Ga3Al4As7 (R3m), R3m order with 29% unlike pairs by GFN1-xTB (tight binding) -> minimum optical phonon frequency ω<sub>min</sub> at the Γ point (imaginary modes negative) 28.69 cm⁻¹
GaLu<sub>3</sub>O<sub>6</sub> (R3, rhombohedral) by MACE-MPA-0 (machine-learned potential) -> minimum optical phonon frequency ω<sub>min</sub> at the Γ point (imaginary modes negative) 112.3 cm⁻¹
ordered Hg<sub>0.5</sub>Cd<sub>0.5</sub>S<sub>0.5</sub>Te<sub>0.5</sub> (P3m1, trigonal), +1.5% uniaxial strain along [11-20] by LDA -> minimum optical phonon frequency ω<sub>min</sub> at the Γ point (imaginary modes negative) 19.62 cm⁻¹
LiAgB<sub>2</sub>Si<sub>2</sub> (P-3m1, trigonal) by PET-OMat-S (machine-learned potential) -> minimum optical phonon frequency ω<sub>min</sub> at the Γ point (imaginary modes negative) -66.86 cm⁻¹
SbInS<sub>2</sub> (P-6m2, hexagonal) by PBE -> minimum optical phonon frequency ω<sub>min</sub> at the Γ point (imaginary modes negative) -50.74 cm⁻¹
3C-SiC (F-43m), +2% uniaxial strain along [001], other dimensions held by PBEsol -> minimum optical phonon frequency ω<sub>min</sub> at the Γ point (imaginary modes negative) 785.3 cm⁻¹
AlRhCo<sub>2</sub> (R-3m, rhombohedral) by MACE-MPA-0 (machine-learned potential) -> minimum optical phonon frequency ω<sub>min</sub> at the Γ point (imaginary modes negative) 93.63 cm⁻¹
ordered Mg<sub>0.5</sub>Zn<sub>0.5</sub>O (Cm, monoclinic) by PBEsol -> minimum optical phonon frequency ω<sub>min</sub> at the Γ point (imaginary modes negative) 106.3 cm⁻¹
Bi<sub>2</sub>Te<sub>2</sub>Se, ultrathin sheet, +2% biaxial strain in its plane by PBE -> minimum optical phonon frequency ω<sub>min</sub> at the Γ point (imaginary modes negative) 33.55 cm⁻¹
ZrSiS (P4/nmm, tetragonal) by PBEsol -> minimum optical phonon frequency ω<sub>min</sub> at the Γ point (imaginary modes negative) 133.5 cm⁻¹
Ba<sub>2</sub>ScSbO<sub>6</sub> (P4/mmm, tetragonal) by PBEsol -> minimum optical phonon frequency ω<sub>min</sub> at the Γ point (imaginary modes negative) 92.71 cm⁻¹
Sb<sub>2</sub>Te<sub>3</sub>, ultrathin sheet, -1% biaxial strain in its plane by PET-MAD-S 1.6 (machine-learned potential) -> minimum optical phonon frequency ω<sub>min</sub> at the Γ point (imaginary modes negative) 47.93 cm⁻¹
ordered Mg<sub>0.25</sub>Cd<sub>0.25</sub>Zn<sub>0.5</sub>S (P3m1, trigonal), -0.5% biaxial strain in the (0001) plane by PBEsol -> minimum optical phonon frequency ω<sub>min</sub> at the Γ point (imaginary modes negative) 37.95 cm⁻¹, mean clamped-ion dielectric constant 5.536, n<sub>avg</sub> (long-wavelength limit, mean over directions) 2.353
BiYO<sub>3</sub> (Pmm2, orthorhombic) by PBE+D3(BJ) -> minimum optical phonon frequency ω<sub>min</sub> at the Γ point (imaginary modes negative) -89.97 cm⁻¹
cubic ReO3 (Pm-3m), +1.5% biaxial strain in the (110) plane by WC -> minimum optical phonon frequency ω<sub>min</sub> at the Γ point (imaginary modes negative) 338.6 cm⁻¹
FeSi-type MnSi by MACE-MPA-0 (machine-learned potential) -> minimum optical phonon frequency ω<sub>min</sub> at the Γ point (imaginary modes negative) 172.9 cm⁻¹
ordered PbTe<sub>0.5</sub>S<sub>0.5</sub> (P4/mmm, tetragonal) by SCAN -> minimum optical phonon frequency ω<sub>min</sub> at the Γ point (imaginary modes negative) -128.4 cm⁻¹
ordered Ge<sub>0.25</sub>Si<sub>0.75</sub> (R3m, rhombohedral), +0.75% biaxial strain in the (0001) plane by LDA -> minimum optical phonon frequency ω<sub>min</sub> at the Γ point (imaginary modes negative) 95.12 cm⁻¹
ordered InAs<sub>0.5</sub>P<sub>0.5</sub> (P-4m2, tetragonal) by GFN1-xTB (tight binding) -> minimum optical phonon frequency ω<sub>min</sub> at the Γ point (imaginary modes negative) 33.32 cm⁻¹
ordered Ge<sub>0.125</sub>Si<sub>0.875</sub> (P-43m, cubic), -1.2% biaxial strain in the (001) plane by Tersoff (force field) -> minimum optical phonon frequency ω<sub>min</sub> at the Γ point (imaginary modes negative) 199.6 cm⁻¹
HfSiO<sub>4</sub> (P-6m2, hexagonal), -2% biaxial strain in the (10-10) plane by PBEsol -> minimum optical phonon frequency ω<sub>min</sub> at the Γ point (imaginary modes negative) -79.40 cm⁻¹, mean clamped-ion dielectric constant 2.266, n<sub>avg</sub> (long-wavelength limit, mean over directions) 1.506 [measured: unstrained HfSiO4 (phase not stated): electronic permittivity = 3.8]
GaBP2 (P-6m2) by rev-vdW-DF2 -> minimum optical phonon frequency ω<sub>min</sub> at the Γ point (imaginary modes negative) -206.9 cm⁻¹
ordered InP<sub>0.75</sub>As<sub>0.25</sub> (Amm2, orthorhombic) by GFN1-xTB (tight binding) -> minimum optical phonon frequency ω<sub>min</sub> at the Γ point (imaginary modes negative) 29.16 cm⁻¹
WMoS4 (Pm), +0.75% biaxial strain in the (001) plane by PBE+D3(BJ) -> minimum optical phonon frequency ω<sub>min</sub> at the Γ point (imaginary modes negative) 146.4 cm⁻¹, mean clamped-ion dielectric constant 12.53, n<sub>avg</sub> (long-wavelength limit, mean over directions) 3.540
Ge3Si5 (Cmm2), +1.6% uniaxial strain along [010], other dimensions held by PBEsol -> minimum optical phonon frequency ω<sub>min</sub> at the Γ point (imaginary modes negative) 86.91 cm⁻¹
Y<sub>2</sub>ScAlO<sub>6</sub> (P-6m2, hexagonal) by PBEsol -> minimum optical phonon frequency ω<sub>min</sub> at the Γ point (imaginary modes negative) 101.7 cm⁻¹, mean clamped-ion dielectric constant 4.085, n<sub>avg</sub> (long-wavelength limit, mean over directions) 2.021, birefringence (n<sub>e</sub> − n<sub>o</sub>) -0.018
InGaNAs (R3m) by LDA -> minimum optical phonon frequency ω<sub>min</sub> at the Γ point (imaginary modes negative) 71.79 cm⁻¹
Sr<sub>2</sub>SnMnO<sub>6</sub> (P-3m1, trigonal) by CHGNet 0.3.0 (machine-learned potential) (remark: not the ground state) -> minimum optical phonon frequency ω<sub>min</sub> at the Γ point (imaginary modes negative) -148.5 cm⁻¹
Ta2Mo (Fmmm) by PBEsol -> minimum optical phonon frequency ω<sub>min</sub> at the Γ point (imaginary modes negative) 103.5 cm⁻¹
Li<sub>2</sub>Pb (Fd-3m, cubic), on the lattice of Ga2Pb by PBE -> minimum optical phonon frequency ω<sub>min</sub> at the Γ point (imaginary modes negative) -89.76 cm⁻¹
WCrS2Se2 (P3m1), -3% biaxial strain in the (0001) plane by PBE+D3(BJ) -> minimum optical phonon frequency ω<sub>min</sub> at the Γ point (imaginary modes negative) 33.41 cm⁻¹
BeBi3PS4 (P-43m) by PBE -> minimum optical phonon frequency ω<sub>min</sub> at the Γ point (imaginary modes negative) -116.4 cm⁻¹